Simulation summary

We ran GGA-PBEsol on a GeSi3(100) slab (No. 12) (hydrogen-terminated film, 6.3 Å thick) and found that its valence band maximum below the vacuum level is 4.80 eV.
We ran HSE06@PBE on a 2D sheet of 1T-HfSe2 (No. 164) (N = 3 layers) and found that its valence band maximum below the vacuum level is 5.87 eV.
When a Te5Se(100) slab (No. 5) (11.8 Å thick film) is calculated with r2SCAN+rVV10, the valence band maximum below the vacuum level is 5.38 eV.
We ran HSE06@PBE on a 2D sheet of PbSnO2 (No. 99) (N = 3 layers) (remark: doubtful) and found that its valence band maximum below the vacuum level is 2.62 eV.
We ran PBE+D3(BJ) on a 2D sheet of InGaSe2 (No. 160) (N = 3 layers) (remark: doubtful) and found that its valence band maximum below the vacuum level is 5.63 eV.
We ran r²SCAN on a 2D sheet of AuBr and found that its valence band maximum below the vacuum level is 5.64 eV.
We ran r²SCAN on a GaAl4P5(100) slab (No. 44) (7.7 Å thick film) and found that its valence band maximum below the vacuum level is 5.98 eV.
When a HgZnBiBr(11-20) slab (No. 156) (4.7 Å thick film) is calculated with PBE+D3(BJ), the valence band maximum below the vacuum level is 5.06 eV.
When an InGaAs2(100) slab (No. 31) (8.3 Å thick film) is calculated with HSEsol, the valence band maximum below the vacuum level is 5.42 eV.
We ran DFT-LDA on the (0001) surface of ilmenite-type MgGeO3 (R-3) (4.6 Å film) and found that its valence band maximum below the vacuum level is 5.43 eV.
When the (010) surface of RbYCdAs2 (Cmc21) (22.5 Å film) is calculated with GGA-PBE, the valence band maximum below the vacuum level is 3.44 eV.
We ran r²SCAN on an In2AlP2Sb(100) slab (No. 44) (10.5 Å thick film) and found that its valence band maximum below the vacuum level is 5.13 eV.
When a β-Na3PS4(001) slab (17.3 Å thick film) is calculated with GGA-PBE, the valence band maximum below the vacuum level is 5.72 eV.
We ran GGA-PBEsol on a MgZnSe2(11-20) slab (No. 156) (6.1 Å thick film) and found that its valence band maximum below the vacuum level is 5.97 eV.
We ran GGA-PBEsol on a RuPdGe2(100) slab (No. 4) (9.8 Å thick film) and found that its valence band maximum below the vacuum level is 4.47 eV.
When a B2AsSb(11-20) slab (No. 156) (3.6 Å thick film) is calculated with LAK, the valence band maximum below the vacuum level is 5.39 eV.